* Au₄TeSe₅ [No. 87]: DFT (PBEsol) (remark: without LO-TO splitting) highest optical phonon frequency at Γ 168 cm⁻¹
* LaAuGa₆ [No. 123], at 20 GPa: r2SCAN meta-GGA (remark: without LO-TO splitting) highest optical phonon frequency at Γ 321 cm⁻¹
* SrMgAg [P4/nmm]: HSE06 hybrid DFT density of electronic states g(E) within roughly 0.2 eV on either side of the Fermi level 0.656 states/eV per atom
* Sc2SeP [P63/mmc]: r2SCAN meta-GGA phonon-limited basal-plane resistivity at 300 K 14.94 μΩ cm, c-axis resistivity due to electron-phonon scattering at 300 K 122.1 μΩ cm, electron-phonon coupling constant λ 0.222, electron mean free path λ (300 K) 8.507 nm
* TaNbWAg₃ [No. 6]: DFT (PBEsol) (remark: without LO-TO splitting) highest optical phonon frequency at Γ 206 cm⁻¹
* PdCo₈ [No. 139], +2% biaxial strain in the (001) plane: DFT (PBEsol) density of electronic states g(E) within roughly 0.2 eV on either side of the Fermi level 1.075 states/eV per atom, spin polarisation in the vicinity of the Fermi level -71.71 %, largest on-site spin moment 1.742 μB, E_strained − E_unstrained 7.309 meV per atom, average in-plane stress (σ_xx + σ_yy)/2 (tensile > 0) 4.943 GPa
* Mg2In2S2Se3 [P-3m1]: PET-OMat-S+D3(BJ) (machine-learned potential) ΔH_f -0.94 eV/atom
* MnFe2Rh [I4/mmm]: DFT (PBEsol) (remark: doubtful) calculated density 9.447 g/cm3, ⟨d_NN⟩ 2.540 Å, lattice parameter a 3.592 Å, unit-cell parameter c 7.343 Å, mean distance d_avg of the 12 nearest atoms from the Mn site 2.559 Å
* AgBiW₂O₈ [No. 82]: MACE-MPA-0 (machine-learned potential) C11 90.04 GPa, C12 81.34 GPa, C13 49.01 GPa, C33 99.27 GPa, C44 3.41 GPa
* LaSrMgIn [No. 216]: r2SCAN meta-GGA ΔH_f -0.36 eV/atom
* Zr₄Si₂CN [No. 164], -2.25% biaxial strain in the (0001) plane: MACE-MPA-0 (machine-learned potential) E_strained − E_unstrained 13.49 meV per atom, average in-plane stress (σ_xx + σ_yy)/2 (tensile > 0) -5.868 GPa
* BaPtSn3 [I4mm]: DFT-LDA density of electronic states g(E) within roughly 0.2 eV on either side of the Fermi level 0.322 states/eV per atom
* Pb₂Sn₃HgS₆ [No. 8]: r2SCAN meta-GGA lattice parameter a 18.13 Å, b lattice parameter 4.136 Å, unit-cell parameter c 8.754 Å, calculated density 6.198 g/cm3, ⟨d_NN⟩ 2.665 Å, β (conventional cell) 108.3 deg
* Li₄SrAs₂ [No. 166]: DFT (PBEsol) ΔH_f -0.87 eV/atom
* Cu₂CdPbS₂Te₂ [No. 42], at 2 GPa: r2SCAN meta-GGA calculated band-gap energy 0.00 eV
* Ti₅Cd [No. 10]: r2SCAN meta-GGA lattice parameter a 4.189 Å, b lattice parameter 4.143 Å, unit-cell parameter c 6.456 Å, calculated density 5.512 g/cm3, ⟨d_NN⟩ 2.861 Å, mean Cd–neighbor distance (12 nearest neighbors) 2.950 Å
* Ag₄Cu [No. 69]: EAM (force field) atomic volume 16.2 Å³/atom
* ScRhZn₃Cd [No. 160]: r2SCAN meta-GGA reciprocal of the direction-averaged inverse hole effective mass 0.148 m0
* BaSrCa₂S₄ [No. 65]: DFT (PBEsol) atomic volume 26.0 Å³/atom
* KAgF6 [R-3m]: DFT-LDA ΔH_f -1.54 eV/atom
* Hf₂ZrSe₂Te₄ [No. 156], -0.8% uniaxial strain along [11-20]: rVV10 (remark: without LO-TO splitting) highest optical phonon frequency at Γ 224 cm⁻¹
* Na₃VS₂Se₂ [No. 42]: DFT (PBEsol) minimum optical phonon frequency ω_min at the Γ point (imaginary modes negative) 75.31 cm⁻¹
* Li₃N [No. 221], -2% uniaxial strain along [001]: DFT (PBEsol) calculated E_g (direct) 1.677 eV
* Cs₃Ag₂I [No. 123]: DFT-LDA (remark: doubtful: it relaxed to a cell whose proportions differ from the given one's by over 8%) ΔH_f -0.48 eV/atom